Calculated properties

| Formula | Symmetry | System | Functional | Remark | Result |
|---|---|---|---|---|---|
| AuAl | P2<sub>1</sub>/m | single Al self-diffusion hop by the vacancy mechanism, 2.94 Å jump with fractional vector -0.11, -0.5, 0.36, from the 2e Al site whose nearest neighbor is Au at 2.59 Å to an equivalent one, cell with β = 92° | DFT (PBEsol) | not checked against measurements | migration barrier 0.70 eV |
| zinc blende AlN with Zn on 16.7% of the cation sites and Zr on 16.7% of the cation sites | - | stress-free, one quasi-random Al32Zn8Zr8N48 cell | r2SCAN meta-GGA | the same calculation in HSE06 missed its lab check | computed electronic band gap (counting any defect levels) 2.30 eV |
| isolated neutral Li–Ti diatomic system | - | lowest electronic state found, relative to the separate atoms | scalar-relativistic r²SCAN | not checked against measurements; r2SCAN's free Ti atom has a configuration that isn't the lowest in CCSD(T) | pair potential V(r) at r = 1.8 Å 0.810 eV; pair potential V(r) at r = 2 Å 0.064 eV; pair potential V(r) at r = 2.2 Å -0.384 eV |
| gaseous WCl5(OH)⁻ | - | doublet, anion of: pentachloro(hydroxo)tungsten | ωB97X-D3(BJ) | - | q<sub>Hirshfeld</sub>(W) 0.48 e; minimum Hirshfeld charge on a single Cl atom -0.33 e; most positive chlorine Hirshfeld atomic charge -0.22 e; q<sub>Hirshfeld</sub>(OH) -0.11 e; Hirshfeld atomic spin population of tungsten 0.78; lowest integrated spin density on a single Cl atom (Hirshfeld partitioning) 0.00 |
| Y-doped polar orthorhombic Hf<sub>0.5</sub>Zr<sub>0.5</sub>O<sub>2</sub> (Pca2₁) with Y on 6.25% of cation sites and charge-compensating vacancies on 1.56% of O sites | - | (111) film at -1% biaxial strain, one quasi-random Hf15Zr15Y2O63 cell, uniform polarization reversal with oxygen crossing the cation planes, through Pbcm | r2SCAN meta-GGA | not checked against measurements | ΔE<sub>sw</sub> (switching barrier) 153.4 meV per formula unit; relative energy of the reversed state (initial state = 0, dopants not redistributed) 6.8 meV per formula unit; ferroelectric polarization P<sub>s</sub> along c, half of the total reversal 2P_s 66.9 μC/cm2 |
| gas-phase reaction AsH2(tBu) + HF → AsH(tBu)F + H2 | - | - | ωB97M(2)//PBE0-D3(BJ) | not checked against measurements; the barrier from the reactants' complex may be much higher | enthalpy of activation at 298 K (one step, relative to separated reactants) 206.3 kJ mol⁻¹ |
| copper diffusion along the (11-24)[1-100] symmetric tilt grain boundary in hexagonal close-packed ruthenium | - | - | r2SCAN meta-GGA | this method missed its lab check | energy barrier for migration along [1-100] of the pair formed by Cu on a Ru site and a Ru vacancy 1.64 eV; energy barrier for migration along [22-4-3] of the pair formed by Cu on a Ru site and a Ru vacancy 1.67 eV; E<sub>m</sub> of the Cu interstitial/interstitialcy along [1-100] 2.19 eV; E<sub>m</sub> of the Cu interstitial/interstitialcy along [22-4-3] 1.90 eV |
| MoF<sub>6</sub> on an unpassivated rutile SnO<sub>2</sub>(110) surface | - | coverage 0.78 per nm², reacted: split into MoF5 (on O and Sn) and F (on Sn), 1 Mo-F bond opened | RPBE-D3//r²SCAN+rVV10 | not checked against measurements; depends on the slab's thickness; other products may be lower | reactive adsorption energy E<sub>ads</sub> vs. gas-phase adsorbate (more negative = stronger binding) -1.75 eV |